{"formula": "Sm/AlN (0001) contact", "xc": "r²SCAN with HSE06 band edges", "remark": "this method failed its lab check; 4f levels left out", "electron barrier height [eV]": 1.19, "hole barrier height [eV]": 4.42}
{"formula": "platinum substitution for nickel at the NiSi(100)/Si(111) interface", "case": "1.3×10¹⁴ cm⁻²", "xc": "HSE06", "remark": "an idealized interface; the same calculation in r2SCAN failed its lab check", "change in n-type Schottky barrier height (doped − undoped) [eV]": 0.02}
{"formula": "F-43m ZnTe(110) on Fm-3m HfO2(110)", "xc": "r²SCAN+rVV10 with HSE06 band edges", "valence-band edge of ZnTe above that of HfO2 [eV]": 2.69, "conduction-band edge of ZnTe above that of HfO2 [eV]": -0.71}
{"formula": "crystalline TaZrN2 gate electrode on amorphous Al2O3, interfacial oxygen 2 nm⁻²", "xc": "r2SCAN", "remark": "a learned potential made the glass; this method failed its lab check", "effective workfunction Φ_eff [eV]": 4.808}